| Crystal | Symmetry | Case | Functional | Remark | Result |
|---|---|---|---|---|---|
| reaction CN* → C* + N* on Si-terminated C49-TiSi2(021) (axes a < c < b) | - | - | harmonic transition-state theory on optB88-vdW//rev-vdW-DF2 | the same calculation in rev-vdW-DF2 missed its lab check on barriers | log10 of the forward rate constant in s⁻¹ at 200 °C 6.9; log10 of the forward rate constant in s⁻¹ at 300 °C 8.1; log10 of the forward rate constant in s⁻¹ at 400 °C 8.9; log10 of the reverse rate constant in s⁻¹ at 300 °C, per site at unit coverages -5.0 |
| α-aluminium oxide | R-3c | V_O–N_O, charge +2, spin 1/2, about C1 symmetry, nucleus: N with 4 Al at 1.86 to 2.21 Å, part of the defect and with the most spin | HSE06 hybrid DFT | - | principal component of A(¹⁴N) with the smallest absolute value -15.9 MHz; ¹⁴N HFC principal value Aii (second largest in magnitude) -17.0 MHz; A(¹⁴N) principal value (largest in magnitude) 99.3 MHz; core spin-polarisation contribution to the ¹⁴N Fermi contact term -38.4 MHz |
| Si adatom on ZrSi(001) (CrB prototype, Si/Zr termination) | - | without surface reconstruction | RPBE + transition-state theory with r2SCAN vibrations | the same calculation in r2SCAN missed its lab check on pure metals' adatoms; this ideal face wouldn't be stable in equilibrium | lg D_defect (D in cm²/s, 300 °C, along [100]) -10.9 |
| Al(N(CH3)2)Cp adsorbed on Al-terminated θ-CuAl2(001) | - | - | rev-vdW-DF2 | - | shortest Al_ads–Al_surf distance 2.57 Å; shortest N–Al bond length between adsorbate and surface 2.02 Å; d_Al–N of the adsorbed species 1.98 Å; d_C–N of the adsorbed species 1.48 Å; maximum C-C bond length within the adsorbate 1.46 Å; d_Al–C of the adsorbed species 2.08 Å |
| gaseous GeMe3(SiMe3) | - | name: trimethyl(trimethylsilyl)germane | binary-encounter-Bethe (BEB) theory on Hartree-Fock orbitals with an ωB97M-V threshold | not checked against measurements | k_ion (Maxwellian electrons, kBT = 2 eV) 6.5e-16 m³/s; k_ion (Maxwellian electrons, kBT = 3 eV) 5e-15 m³/s; k_ion (Maxwellian electrons, kBT = 5 eV) 3.3e-14 m³/s; k_ion (Maxwellian electrons, kBT = 10 eV) 1.7e-13 m³/s |
| Ga-Zn-O in the amorphous phase (Ga:Zn at. ratio 1:1) | - | Zn atom (bonded to 4 O at 1.93 to 2.20 Å), melt-quench model no. 2, without defects | HSE06 on r2SCAN geometries | such values missed their lab check; a learned potential made the glass | ⁶⁷Zn NQCC (C_Q) 24.1 MHz |
| amorphous HfO2 | - | one H2 molecule | r2SCAN+rVV10 | not checked against measurements; a learned potential made the glass; for the intact gas, which may also react with the glass; in some cells the gas reacts beyond the saddle, or a lower path may be missing | median of ETS − E_gas for permeation over 5 cells (TS: highest point of the easiest path through the glass, gas: free-gas reference state) 1.94 eV; permeation barrier including zero-point energy, from the gas phase to the top of the easiest path through the glass (median over 5 cells) 2.16 eV; median Ea for diffusion (highest transition state on the easiest route through the glass vs. the most stable site, n = 5 cells) 1.83 eV; activation energy for diffusion with ZPE correction (peak of the most favourable route through the glass, measured from the lowest-energy site, median across 5 cells) 1.87 eV |
| rhombohedral yttrium oxyfluoride | - | As_Y | G₀W₀@r2SCAN + r2SCAN relaxation energies | the host's gap may be too narrow; not converged with the cell's size; not checked against measurements | (2+/0) thermodynamic transition level above the valence band edge 2.93 eV; (0/2−) thermodynamic transition level above the valence band edge 5.45 eV |
| CHCHCCCHCHC on the (211) surface of iridium | - | - | rev-vdW-DF2 | - | shortest C–Ir bond length between adsorbate and surface 1.91 Å; maximum C-C bond length within the adsorbate 1.48 Å |
| perovskite SrHfO3 with 1 Mg for Hf and 2 Ta for Hf in 8 formula units | - | lowest arrangement found, stress-free, space group P-1, pseudocubic axes a ≤ b ≤ c | PBEsol on r2SCAN+rVV10 geometries | this method missed its lab check | optical relative permittivity parallel to a 4.49; bb component of the electronic dielectric tensor 4.46; optical permittivity ε∞ along c 4.48 |
| imidazole adsorbed on dried amorphous SiO2, with strained, exposed Si and 1.4 free OH per nm² | - | 0.69 intact molecules per nm² | r2SCAN+rVV10 | one small patch, and a learned potential made the glass; the surface is metastable, as it has a lower form | shortest bond from adsorbate N to surface Si 1.87 Å; maximum change in C–N bond length upon adsorption -0.023 Å; maximum adsorption-induced C–C bond length change -0.010 Å |
| the reaction Rh(acac)3(g) + 24 O3(g) → Rh(s) + 15 CO2(g) + 21/2 H2(g) + 24 O2(g) | - | acac: acetylacetonate | rev-vdW-DF2 | this method missed its lab check, putting depositions too far uphill | ΔE_elec of reaction -76.68 eV; reaction free energy ΔG(T = 200 °C, pi = 1 bar for each gas) -94.15 eV; reaction free energy ΔG(T = 300 °C, pi = 1 bar for each gas) -97.44 eV; reaction free energy ΔG(T = 400 °C, pi = 1 bar for each gas) -100.70 eV |
| first transition state in the aqueous oxidation of the Si-Si bond of SiF-Si across the dimer of a nine-atom cage cut from Si(100) and capped with H (a cluster model of silicon) by HO2⁻ | - | 3 further explicit waters, etchant at 1 mol/L, multistep oxidation; at this point: Si-O forms and H transfer | ωB97M-V/SMD//B3LYP-D4 | - | bond order (Wiberg) of the Si–Si linkage to the departing fragment 0.93; IAO-derived charge of the silicon center 0.67 e; IAO charge on the leaving Si 0.02 e; Wiberg bond order of the Si–O bond being formed 0.21 |
| Cu at the [-111] Σ13 (431) symmetric tilt grain boundary in bcc Mo | - | Γ = 1/1.01 atoms/nm² | r2SCAN meta-GGA | not checked against measurements | surface segregation energy from a substitutional site in bulk Mo, solute at its most stable site on either fracture surface (negative if bound) -1.31 eV |
| gaseous HfMeF2 | - | name: difluoro(methyl)hafnium | ωB97X-D3(BJ) | - | Hirshfeld charge of the hafnium atom 0.77 e; methyl ligand charge (Hirshfeld) -0.20 e; partial charge per F atom (Hirshfeld) -0.29 e; unpaired spin population on hafnium from Hirshfeld analysis 0.94; Hirshfeld spin population on the methyl ligand 0.04; spin population (Hirshfeld) of each fluorine atom 0.01 |
| amorphous In-Ga-Zn oxide (In:Ga:Zn = 1:4:1) | - | Ga atom (bonded to 4 O; to 5 O without the defect; 1.72 Å from the defect) at an O vacancy (charge 0; the missing O was bonded to 1 In and 2 Ga; nearest metals Ga at 1.6 Å, Ga at 1.7 Å, In at 2.0 Å, Ga at 3.0 Å and Ga at 3.3 Å) | r2SCAN meta-GGA | not checked against measurements; a learned potential made the glass; with the core hole its sign may differ | initial-state Ga 1s core-level binding energy shift relative to the Ga average in the defect-free film 0.47 eV; initial-state Ga 1s core-level binding energy shift relative to the same atom in the defect-free structure 0.37 eV |
| Ni2Si (dinickel silicide) | Pnma | O trapped at a vacancy of Si, O with 1 Si and 4 Ni neighbors | r2SCAN+rVV10 on rescaled r2SCAN geometries | not checked against measurements | ZPE-uncorrected E_bind(O_i–vacancy) with attraction taken as positive 0.76 eV; O–vacancy binding energy (relative to interstitial O, positive for attraction, with r2SCAN ZPE correction) 0.74 eV |
| amorphous InGaZnO4 of low density (5.53 g/cm³) | - | O atom (bonded to 2 In, 1 Ga and 1 Zn; 2.37 Å from the defect) at an O vacancy (charge +2; the missing O was bonded to 3 Ga and 1 Zn; nearest metals Ga at 2.1 Å, Zn at 2.3 Å, Ga at 2.4 Å, Ga at 2.4 Å and Ga at 3.1 Å) | HSE06 on r2SCAN geometries | such values missed their lab check; a learned potential made the glass | ¹⁷O quadrupolar coupling constant C_Q 3.80 MHz |
| aqueous-phase HF attack on a GeH(GeH3)2–H cluster representing germanium with cleavage of the Ge–H bond | - | no further explicit waters, etchant at 1 mol/L, direct path with no adduct | LC-ωPBE-D3(BJ)/SMD//B3LYP-D4 | this method missed its lab check | G(reactant complex) − G(separated reactants) at 25 °C 23.3 kJ/mol; Gibbs free energy of activation for Ge–F bond formation, Ge–H bond cleavage and H transfer at 25 °C relative to the separated reactants 176.6 kJ/mol; product-complex free energy at 25 °C, referenced to the free reactants -10.1 kJ/mol |
| In-Ga-O in the amorphous phase (In:Ga at. ratio 3:1) | - | In atom (bonded to 5 O at 2.03 to 2.24 Å), melt-quench model no. 2, without defects | LAK on r2SCAN geometries | such values missed their lab check, which had only other elements; a learned potential made the glass | C_Q (e²qQ/h) of ¹¹⁵In 447 MHz |
| wurtzite GaN | P63mc | interstitial As | r2SCAN with HSE06 band edges | a lower state may be missing; an unsure finite-size correction; the host's gap may be too narrow | (3+/+) thermodynamic transition level above the valence band edge 1.29 eV; (3+/+) thermodynamic transition level below the conduction band edge 1.93 eV |
| the reaction CH3N(CH3)CH2C(CH3)O* → CH3CCH2N(CH3)CH3* + O* on Al/Ni-terminated NiAl(110) | - | - | rev-vdW-DF2 | this method missed its lab check | intrinsic activation energy of the surface step, from the adsorbed reactant 0.59 eV; energy of the activated complex relative to the reactant in the gas phase -1.01 eV |
| thermal ALD of NbSi2 on Si-terminated NbSi2(10-12) using Nb(N(CH3)2)5 followed by SiHCl3 and then H2 | - | doses: 10 Pa for 2 s then 100 Pa for 10 s then 100 Pa for 10 s, with 5 s purges | a mean-field microkinetic model on optB88-vdW//rev-vdW-DF2 (worse than guessing on published processes) | this model missed its lab check; growth from the precursor alone may be false; the model has no sink for the precursor's carbon, so any that stays limits growth; saturation is unsure, as dense layers rebuild the surface; no growth of NbSi2, with solid C favoured; that may be false, as this functional puts deposition too far uphill; not yet steady | net per-cycle Nb growth at 200 °C -0.0074 atoms/nm²; net per-cycle Si growth at 200 °C -0.017 atoms/nm² |
| the gas-phase dissociative electron attachment e⁻ + InMe2(NEt2) → InMe2 + NEt2⁻ | - | - | r2SCAN-D4//ωB97X-D3(BJ) | not checked against measurements | 0 K thermochemical limit for the reaction 1.78 eV |
| gas-phase dissociative ionization e⁻ + AsMe2(NHMe) → AsMe2⁺ + NHMe + 2 e⁻ | - | - | r2SCAN-D4//ωB97X-D3(BJ) | not checked against measurements | 0 K thermochemical limit for the reaction 10.37 eV |
| rutile germanium oxide | P4_2/mnm | V_O, charge 0, atom: O with 3 Ge at 1.81 to 1.89 Å, 3.9 Å from the defect | PBEsol ΔSCF on r2SCAN geometries | such values missed their lab check | ΔEB(O 1s) relative to the perfect crystal 0.41 eV |
| [Sb(C2H3O2)(OH)3]⁻(aq) | - | seesaw, singlet, ligand bound by 1 carboxyl O; ligand, in any protonation state: acetate | ωB97M-V/SMD//B3LYP-D4 with 12 explicit outer waters | - | summed IAO partial charge of the outer waters -0.43 e |
| CH3C adlayer on the Al/Sc-terminated Al3Sc(111) surface | - | A = 1.16 nm² | optB88-vdW//rev-vdW-DF2 | not checked against measurements | adsorbate formation energy averaged over the layer, 0.9 nm⁻², with chemical potentials set by CH4(g) and H2(g) 1.93 eV; adsorbate formation energy averaged over the layer, 2.6 nm⁻², with chemical potentials set by CH4(g) and H2(g) 1.86 eV; adsorbate formation energy averaged over the layer, 3.4 nm⁻², with chemical potentials set by CH4(g) and H2(g) 1.82 eV; adsorbate formation energy averaged over the layer, 6.9 nm⁻², with chemical potentials set by CH4(g) and H2(g) 1.82 eV |
| parallel-plate capacitor of wurtzite-type GaN(0001) with both Cu(111) plates grounded | - | 8-cation-layer monodomain film, abrupt interfaces, face-centered cubic copper strained to match, polarization pointing from the first layer to the last | r2SCAN+rVV10 | not checked against measurements | local density of states at the Fermi energy in cation plane 1 0.013 per eV per cation; local density of states at the Fermi energy in cation plane 2 0.0021 per eV per cation; local density of states at the Fermi energy in cation plane 3 0.00029 per eV per cation; local density of states at the Fermi energy in cation plane 4 7.9e-05 per eV per cation; local density of states at the Fermi energy in cation plane 5 0.00035 per eV per cation; local density of states at the Fermi energy in cation plane 6 0.0020 per eV per cation |
| aqueous [Mn(NH2OH)2(H2O)4]²⁺ | - | octahedral, sextet, ligand bound by 1 O on N and 1 amine N, protonated at O on N and amine N; ligand, in any protonation state: hydroxylamine | ωB97M-V/SMD//B3LYP-D4 with no outer waters | - | IAO-derived charge on the manganese atom 1.45 e; average IAO charge per NH2OH ligand 0.10 e; mean IAO charge of the aqua ligands 0.09 e; most positive IAO partial charge among the hydrogen atoms 0.436 e; unpaired spin population on the Mn atom 4.80 |
| transition state of the gas-phase reaction Si(CH3)2(N(CH3)2)2 + Si(OH)(OSiH3)3 → Si(OH)(CH3)2(N(CH3)2) + Si(OSiH3)3(N(CH3)2) | - | singlet path; second reactant: a molecular model of a lone silanol; surface modeled: silica | ωB97X-D3(BJ) | - | breaking Si–N bond length 2.02 Å; MBO of the breaking Si–N bond 0.62; breaking Si–O bond length 1.84 Å; MBO of the breaking Si–O bond 0.70; bond-forming Si···O distance 1.90 Å; Mayer bond order of the incipient Si···O bond 0.60 |
| reconstructed, F-bearing fluorinated monoclinic ZrO2(-111) surface with 4.5 HF adsorbed per nm² | - | removal of one surface atom as ZrF4(g), cell area 1.33 nm² | HSE06//r2SCAN+rVV10 | not checked against measurements; a rebuilt layer, which a real surface needn't reach; an upper bound | removal energy of the most easily removed site found, with surface species providing any ligands 1.73 eV |